[r2SCAN] amorphous In-Ga-Zn oxide (In:Ga:Zn = 1:4:1), 13 non-hydroxyl O atoms (those within 4 Å of the defect) at interstitial H (charge +1; as a hydroxyl; nearest metals Ga at 2.3 Å, In at 2.8 Å, Ga at 3.0 Å, Zn at 3.1 Å and Ga at 3.2 Å) (remark: not checked against measurements; a learned potential made the glass; includes a lasting rearrangement of the glass; without the cell's charged background, about 0.2 eV higher per unit of positive charge): mean O 1s binding energy shift in the initial-state approximation, relative to the same atoms without the defect = 0.02 eV
[LAK with a full core hole on r2SCAN geometries] non-crystalline In-Zn oxide of metal composition In:Zn = 5:1, O atom (of a hydroxyl; neighbours In at 2.18 Å (which has 6 O), In at 2.29 Å (6 O), In at 2.56 Å (6 O); H at 0.975 Å; 0.97 Å from the defect) at interstitial H (charge +1; as a hydroxyl; nearest metals Zn at 2.5 Å, In at 2.6 Å, In at 2.7 Å, In at 2.9 Å and In at 3.1 Å), 1 eV broadening, energy scale calibrated to ZnO's measured peak (remark: not checked against measurements; a learned potential made the glass): O K-edge XAS peak cross-section (1st of 3 peaks) = 1.01 Mb, maximum cross-section σ_max of O K-edge absorption peak 2 of 3 = 1.37 Mb, O K-edge XANES intensity at the top of peak 3 of 3 (as a cross section) = 0.49 Mb
[r2SCAN] amorphous In-Zn oxide (In:Zn = 1:2), In atom (bonded to 6 O; 3.08 Å from the defect) at interstitial H (charge -1; as H on metal; nearest metals Zn at 1.6 Å, In at 2.2 Å, Zn at 2.4 Å, In at 3.1 Å and Zn at 3.1 Å) (remark: not checked against measurements; a learned potential made the glass; usually not the lowest form at this charge; without the cell's charged background, about 0.2 eV higher per unit of positive charge; with the core hole its sign may differ): In 1s binding energy shift in the initial-state approximation, relative to the In mean in the pristine film = 0.35 eV, defect-induced initial-state shift in the In 1s binding energy of the same atom = -0.10 eV
[PBEsol on HSE06 geometries] 4H-CSi, complex of a Ga atom occupying a Si lattice site and a B atom occupying a Si lattice site (Ga_Si–B_Si), 4H polytype, charge -1, spin 1/2, on the hexagonal site of Si and the hexagonal site of Si, about C1 symmetry, nucleus: C with 4 Si at 1.88 to 1.89 Å, 2.96 Å from the atom with the most spin: ¹³C Fermi contact term a = 5.15 MHz, axial component b of the carbon-13 hyperfine tensor (A∥ = a + 2b) = 6.20 MHz, site spin magnetisation (Voronoi-cell integration) = 0.056 electrons